Computed values

According to r²SCAN, the (111) surface of cubic HfO2 (Fm-3m) (ending in O over Hf) has an outer atoms move out from slab middle (O) of 0.01 Å.

According to r2SCAN with HSE06 band edges, a Be-on-B substitution (Be_B) in RbZn₂(BO₃)Cl₂ (R32) (growth conditions most conducive to defect formation) (remark: further charges may be stable) has a formation energy with Fermi level at valence band top (charge +1) of 3.04 eV, a formation energy with Fermi level at valence band top (charge 0) of 2.18 eV and a formation energy with Fermi level at valence band top (charge -1) of 4.28 eV.